Calculated properties

Q: What does r2SCAN give for Hf3NbC4 [R-3m, #166]?
A: The ε2^inter(0.5 eV) is 42, the ε2^inter(0.75 eV) is 26, the ε2^inter(1 eV) is 15, the ε2^inter(1.25 eV) is 11, the ε2^inter(1.5 eV) is 9.9 and the ε2^inter(2 eV) is 12.